Simulation summary

a-HfO2 (F coverage: 6.7 nm⁻²), reaction SiMe3(NMe2) → SiMe3* + NMe2* (SiMe3(NMe2) = (dimethylamino)trimethylsilane), 1.19 nm² supercell by ωB97M-V//r2SCAN+rVV10 (remark: not checked against measurements; one patch of a glass that a learned potential made; the slab has a lower form) → reaction energy (from the separated reactants to the adsorbed products) -1.27 eV
c-[C(C(CH3)2)CH(O)CHC(CH2)CHCH]* → c-[C(C(CH2)(CH3))CH(O)CHC(CH2)CHCH]* + H* on Ru(0001) by rev-vdW-DF2 (remark: not checked against measurements) → reaction energy (each species adsorbed separately) -0.76 eV
surface reaction H2(ad) → 2 H(ad) on Mo(110) with coadsorbed CH2CHCH2 (1.8 nm⁻²), surface cell area 1.12 nm² by r2SCAN+rVV10//rev-vdW-DF2 (remark: not checked against measurements) → reaction energy (each species adsorbed separately) -1.23 eV
otherwise Cl-passivated Si(001)-(2 × 1) surface, reaction SnCl2(g) → SnCl2* (addition to dangling bonds; the Sn atom bridges the two sites) at the two atoms of one dimer (bare Si and bare Si), 2.36 nm² supercell by r2SCAN+rVV10 (remark: not checked against measurements) → reaction energy (from the separated reactants to the product) -1.35 eV
amorphous La2Si2O7, reaction La-O + H2O → La-OH + H-O of one molecule with one La-O bond, at one 2.16 Å bond picked for a low transition state, with the attacked La bonded to 6 O, and the leaving O to 3 La at angles of 127° and 138° to the bond by r2SCAN on r2SCAN+rVV10 geometries (remark: the same calculation in r2SCAN+rVV10 missed its lab check on reaction energies; a learned potential made the glass; other bonds change too; the search is unsure in glasses with a metal; the attacked bond doesn't fully break) → reaction energy (from the free gas and the empty glass, negative if favourable) -0.82 eV
amorphous SiO2 surface bearing 4.1 OH groups per nm², reaction O-H* + HfI4 → O-HfI3* + HI at a full inhibitor layer of butylphosphonic acid (bound by BuPO3H2 + OH* → PC4H10O3* + H2O; 3.4 per nm²), less one molecule per cell,, 1.45 nm² supercell by HSE06-D3(BJ)//r2SCAN+rVV10 (remark: not checked against measurements; one patch of a glass that a learned potential made; the separated products may be too high; the slab has a lower form) → reaction energy (from the separated reactants to the separated products) -1.03 eV
CHNH(ads) → HCN(ads) + H(ads) on the Rh(111) surface by RPBE//rev-vdW-DF2 (remark: not checked against measurements) → reaction energy (each species adsorbed separately) 0.18 eV
the reaction CH3CH(C)CH3* → CH3C(C)CH3* + H* on Al/Co-terminated CoAl(110) by optB88-vdW//rev-vdW-DF2 (remark: not checked against measurements) → reaction energy (each species adsorbed separately) -0.15 eV
the reaction SiF3I* → SiF3* + I* on Si-terminated IrSi(011) (axes b < a < c) by r2SCAN+rVV10//rev-vdW-DF2 (remark: not checked against measurements) → reaction energy (each species adsorbed separately) -1.90 eV
hydroxylated monoclinic ZrO2(-111) surface with a bridging OH density of 4.5 nm⁻², reaction O-Zr(NMe2)3* + O3 → O-Zr(NMe2)2(NMeCH2-OOOH)* (oxidant's insertion; following O-H* + Zr(NMe2)4 → O-Zr(NMe2)3* + HNMe2; the grafted Zr is bonded to two O of the surface), 1.33 nm² surface cell by HSE06-D3(BJ)//r2SCAN+rVV10 (remark: not checked against measurements) → reaction energy (from the separated reactants to the product) -2.26 eV, reaction energy (from the separated reactants to the product, at the best site found) -2.56 eV
CH3CH2CH3(ads) → CH3CH2CH2(ads) + H(ads) on NiSi(010) (Ni/Si termination, b < a < c) by optB88-vdW//rev-vdW-DF2 (remark: not checked against measurements) → reaction energy (each species adsorbed separately) -0.52 eV
W(110) with 8.0×10¹⁴ cm⁻² O adsorbed on the terrace, etch step *WO + *O → WO2(g) (the W is an adatom, and takes O from the terrace), 1.13 nm² surface cell by r2SCAN+rVV10 (remark: not checked against measurements) → reaction energy (to the separated products) 5.69 eV, reaction energy (to the adsorbed products, before desorption) 0.10 eV, desorption energy of the gaseous product 5.60 eV, reaction energy (to the adsorbed product in its lowest form found) -0.10 eV, desorption energy of the gaseous product (from its lowest adsorbed form found) 5.79 eV
Al–H bond scission in AlH* to give Al* and H* on Al-terminated RuAl(100) by r2SCAN+rVV10//rev-vdW-DF2 (remark: this method puts whole depositions too far uphill) → reaction energy (each species adsorbed separately) 0.51 eV
reaction MoH2Cp2* → MoH2(cyclo[CCHCHCHCH])(Cp)* + H* on Si-terminated hexagonal MoSi2(10-11) by optB88-vdW//rev-vdW-DF2 (remark: this method puts whole depositions too far uphill) → reaction energy (each species adsorbed separately) -1.26 eV
SiH3CH3(ads) → SiH2CH3(ads) + H(ads) on the Cu(111) surface by rev-vdW-DF2 (remark: not checked against measurements) → reaction energy (each species adsorbed separately) -0.40 eV
H elimination from adsorbed cyclo[C(CH2CH3)CH2CH2CH2CH] to adsorbed cyclo[C(CH2CH3)CH2CH2CHCH] plus adsorbed H on the Si-terminated NiSi2(111) surface by r2SCAN+rVV10//rev-vdW-DF2 (remark: not checked against measurements) → reaction energy (each species adsorbed separately) -0.02 eV